Computed values

[DFT (PBEsol)] Ta2NbWS8 in P-1: volume per atom = 19.3 Å³/atom
[DFT (PBEsol)] La5YO9 in P3m1: calculated band gap Eg = 3.77 eV
[DFT (PBEsol)] CdPbTe2 in R3m: average electron effective mass = 0.42 m₀
[DFT (PBE)] LiSbO2 in R-3m: volume per atom = 12.9 Å³/atom
[DFT (PBE)] ZrWMo2Si4 in Pmm2: enthalpy of formation = -0.22 eV/atom
[SevenNet-0 (machine-learned potential)] rock-salt GaAs in Fm-3m: Debye temperature (elastic) = 277.7 K [experiment: GaAs (zincblende, F-43m): Debye temperature 345 K (0 K, from elastic constants)]
[HSE06@PBE] CdZrN2 in R-3m: calculated band gap Eg = 2.72 eV
[DFT (PBEsol)] InS (indium(II) sulfide), two-dimensional crystal: valence band maximum below the vacuum level = 6.41 eV